Compound	Symmetry	Case	Theory	Remark	Result
tetragonal Al3Zr	I4/mmm	Ti-for-Al substitution, D0_23-ordered, aluminum site at Wyckoff 4e	RPBE	not checked against measurements	defect formation energy relative to the lowest-energy Ti site at the Al-rich limit where a native defect becomes spontaneous 2.59 eV; defect formation energy relative to the lowest-energy Ti site at the Zr-rich limit where a native defect becomes spontaneous 0.00 eV; formation energy relative to the most stable Ti site, at the midpoint of the chemical potential range 0.96 eV
monoclinic CuAl	C2/m	Ti-for-Cu substitution, Cu sublattice 4i, first neighbor Al, first-neighbor distance 2.38 Å, cell choice β = 125°	DFT-PBEsol	not checked against measurements	defect formation energy relative to the lowest-energy Ti site at the Cu-rich limit where a native defect becomes spontaneous 0.75 eV; defect formation energy relative to the lowest-energy Ti site at the Al-rich limit where a native defect becomes spontaneous 0.39 eV; formation energy relative to the most stable Ti site, at the midpoint of the chemical potential range 0.39 eV
Mo3Si	Pm-3n	Ti on Si's site	RPBE	not checked against measurements	defect formation energy relative to the lowest-energy Ti site at the Mo-rich limit where a native defect becomes spontaneous 0.00 eV; defect formation energy relative to the lowest-energy Ti site at the Si-rich limit where a native defect becomes spontaneous 3.26 eV; formation energy relative to the most stable Ti site, at the midpoint of the chemical potential range 1.52 eV
CoSi2	Fm-3m	interstitial Ti	RPBE	not checked against measurements	defect formation energy relative to the lowest-energy Ti site at the Co-rich limit where a native defect becomes spontaneous 0.00 eV; defect formation energy relative to the lowest-energy Ti site at the Si-rich limit where a native defect becomes spontaneous 0.00 eV; formation energy relative to the most stable Ti site, at the midpoint of the chemical potential range 0.00 eV
orthorhombic RhSi	Pnma	Ti-for-Rh substitution	RPBE	not checked against measurements	defect formation energy relative to the lowest-energy Ti site at the Rh-rich limit where a native defect becomes spontaneous 3.10 eV; defect formation energy relative to the lowest-energy Ti site at the Si-rich limit where a native defect becomes spontaneous 0.00 eV; formation energy relative to the most stable Ti site, at the midpoint of the chemical potential range 0.26 eV
cubic CoSi	P213	Ti-for-Co substitution	RPBE	not checked against measurements; it's magnetic in only some functionals	defect formation energy relative to the lowest-energy Ti site at the Co-rich limit where a native defect becomes spontaneous 3.18 eV; defect formation energy relative to the lowest-energy Ti site at the Si-rich limit where a native defect becomes spontaneous 0.00 eV; formation energy relative to the most stable Ti site, at the midpoint of the chemical potential range 1.46 eV
cubic NiSi2	Fm-3m	Ti-for-Si substitution	DFT-PBEsol	not checked against measurements; the real crystal may never be dilute in its defects	defect formation energy relative to the lowest-energy Ti site at the Ni-rich limit where a native defect becomes spontaneous 0.11 eV; defect formation energy relative to the lowest-energy Ti site at the Si-rich limit where a native defect becomes spontaneous 0.82 eV; formation energy relative to the most stable Ti site, at the midpoint of the chemical potential range 0.46 eV
cubic NiAl	Pm-3m	Ti-for-Ni substitution	RPBE	not checked against measurements; it's magnetic in only some functionals	defect formation energy relative to the lowest-energy Ti site at the Ni-rich limit where a native defect becomes spontaneous 2.32 eV; defect formation energy relative to the lowest-energy Ti site at the Al-rich limit where a native defect becomes spontaneous 0.50 eV; formation energy relative to the most stable Ti site, at the midpoint of the chemical potential range 1.41 eV
tetragonal Ru2Al3	I4/mmm	Ti-for-Ru substitution	RPBE	not checked against measurements	defect formation energy relative to the lowest-energy Ti site at the Ru-rich limit where a native defect becomes spontaneous 3.48 eV; defect formation energy relative to the lowest-energy Ti site at the Al-rich limit where a native defect becomes spontaneous 0.02 eV; formation energy relative to the most stable Ti site, at the midpoint of the chemical potential range 1.75 eV
cubic RuSi	Pm-3m	Ti-for-Si substitution	DFT-PBEsol	not checked against measurements	defect formation energy relative to the lowest-energy Ti site at the Ru-rich limit where a native defect becomes spontaneous 0.00 eV; defect formation energy relative to the lowest-energy Ti site at the Si-rich limit where a native defect becomes spontaneous 0.73 eV; formation energy relative to the most stable Ti site, at the midpoint of the chemical potential range 0.00 eV
orthorhombic PtSi	Pnma	Ti-for-Pt substitution	DFT (r2SCAN)	not checked against measurements; the crystal distorts easily, so it may depend on the cell	defect formation energy relative to the lowest-energy Ti site at the Pt-rich limit where a native defect becomes spontaneous 0.00 eV; defect formation energy relative to the lowest-energy Ti site at the Si-rich limit where a native defect becomes spontaneous 0.00 eV; formation energy relative to the most stable Ti site, at the midpoint of the chemical potential range 0.00 eV
Al3Sc	Pm-3m	Ti on Al's site	DFT (r2SCAN)	not checked against measurements; it's magnetic in only some functionals	defect formation energy relative to the lowest-energy Ti site at the Al-rich limit where a native defect becomes spontaneous 2.81 eV; defect formation energy relative to the lowest-energy Ti site at the Sc-rich limit where a native defect becomes spontaneous 0.00 eV; formation energy relative to the most stable Ti site, at the midpoint of the chemical potential range 1.08 eV
trigonal Ni2Al3	P-3m1	Ti-for-Al substitution, Al 2d site	DFT (r2SCAN)	not checked against measurements	defect formation energy relative to the lowest-energy Ti site at the Ni-rich limit where a native defect becomes spontaneous 0.25 eV; defect formation energy relative to the lowest-energy Ti site at the Al-rich limit where a native defect becomes spontaneous 0.91 eV; formation energy relative to the most stable Ti site, at the midpoint of the chemical potential range 0.58 eV
hexagonal TaSi2	P6222	Ti-for-Ta substitution	DFT-PBEsol	not checked against measurements	defect formation energy relative to the lowest-energy Ti site at the Ta-rich limit where a native defect becomes spontaneous 0.67 eV; defect formation energy relative to the lowest-energy Ti site at the Si-rich limit where a native defect becomes spontaneous 0.00 eV; formation energy relative to the most stable Ti site, at the midpoint of the chemical potential range 0.00 eV
tetragonal WSi2	I4/mmm	Ti-for-W substitution	DFT-PBEsol	not checked against measurements	defect formation energy relative to the lowest-energy Ti site at the W-rich limit where a native defect becomes spontaneous 2.33 eV; defect formation energy relative to the lowest-energy Ti site at the Si-rich limit where a native defect becomes spontaneous 0.00 eV; formation energy relative to the most stable Ti site, at the midpoint of the chemical potential range 0.00 eV
tetragonal MoSi2	I4/mmm	Ti-for-Mo substitution	DFT-PBEsol	not checked against measurements	defect formation energy relative to the lowest-energy Ti site at the Mo-rich limit where a native defect becomes spontaneous 2.96 eV; defect formation energy relative to the lowest-energy Ti site at the Si-rich limit where a native defect becomes spontaneous 0.00 eV; formation energy relative to the most stable Ti site, at the midpoint of the chemical potential range 0.00 eV
Ni2Si	Pnma	Ti on Ni's site, the 4c Ni site whose nearest neighbor is Si at 2.29 Å	DFT (r2SCAN)	not checked against measurements	defect formation energy relative to the lowest-energy Ti site at the Ni-rich limit where a native defect becomes spontaneous 1.94 eV; defect formation energy relative to the lowest-energy Ti site at the Si-rich limit where a native defect becomes spontaneous 0.52 eV; formation energy relative to the most stable Ti site, at the midpoint of the chemical potential range 0.52 eV
CuAl2	I4/mcm	Ti on Al's site	DFT-PBEsol	not checked against measurements	defect formation energy relative to the lowest-energy Ti site at the Cu-rich limit where a native defect becomes spontaneous 0.00 eV; defect formation energy relative to the lowest-energy Ti site at the Al-rich limit where a native defect becomes spontaneous 0.00 eV; formation energy relative to the most stable Ti site, at the midpoint of the chemical potential range 0.00 eV